First-principles data

AlZnBa in P6̄m2, #187 by DFT (LDA) => net spin moment 0.00 Bohr magnetons per atom
AuSrLiC₄ in P1, #1 by DFT-r2SCAN => net spin moment 0.00 Bohr magnetons per atom
AlCrBaP₂ in P4₂/mmc, #131 by DFT-r2SCAN => net spin moment 0.00 Bohr magnetons per atom
β-MnS in F4̄3m, #216 by r²SCANh => net spin moment 0.00 Bohr magnetons per atom
Bi₂NiMg in Cmcm, #63 by DFT-r2SCAN => net spin moment 0.00 Bohr magnetons per atom
ScCuBaTe₃ in Cmcm, #63 by DFT-PBE => net spin moment 0.00 Bohr magnetons per atom
CoMnF8 in Imm2 by r²SCAN+U => net spin moment 0.40 Bohr magnetons per atom
In₂Ti₇B₁₀ in P6̄m2, #187 by DFT-PBE => net spin moment 0.00 Bohr magnetons per atom
LuLiCs₂F₆ in Fm3̄m, #225 by DFT-PBE => net spin moment 0.00 Bohr magnetons per atom
Mg₂SrAs₂ in I4/mmm, #139 by DFT-PBE => net spin moment 0.00 Bohr magnetons per atom
ZnZr in Pm3̄m, #221 by DFT-r2SCAN => net spin moment 0.00 Bohr magnetons per atom
Co₅Ti₂Hf₃As₅ in R3m, #160 by DFT-r2SCAN => net spin moment 0.00 Bohr magnetons per atom
BiK₃Cl₆ in P4₂/m, #84 by r²SCAN+rVV10 => net spin moment 0.00 Bohr magnetons per atom
CuPt₄K in P6̄m2, #187 by DFT-r2SCAN => net spin moment 0.00 Bohr magnetons per atom
AsSeI in R-3m by optB86b-vdW => net spin moment 0.00 Bohr magnetons per atom
grumiplucite (HgBi₂S₄) by r²SCAN+rVV10 => net spin moment 0.00 Bohr magnetons per atom